Calculated properties

Within rev-vdW-DF2, the reaction Ru(CH2CHCH2)2(cod)* → Ru(CH2CHCH2)(CH2CHCH)(cod)* + H* on Ru(0001) precovered with 7.5 NH per nm² (1.59 nm² cell, cod: 1,5-cyclooctadiene) (remark: this method missed its lab check on clean surfaces' barriers; the layer has a lower arrangement that the search missed; any barrier to entering the layer is left out) is found to have an apparent activation barrier, referenced to the gas-phase reactant of -0.61 eV. Within RPBE//rev-vdW-DF2, Ir(Me-amd)(CO)2* -> Ir(CH3NC(CH3)NCH2)(CO)2* + H* on Ir(111) with 6.2×10¹⁴ CH3 cm⁻² preadsorbed (1.61 nm² cell, Me-amd: N,N'-dimethylacetamidinate) is found to have an apparent activation barrier, referenced to the gas-phase reactant of 2.43 eV and a change in apparent activation energy relative to the clean surface, both measured from the gas phase of 2.62 eV.